Computed values

PtGeS (Pca21, no. 29) by HSE -> calculated direct band gap 1.96 eV, calculated band gap with SOC 1.40 eV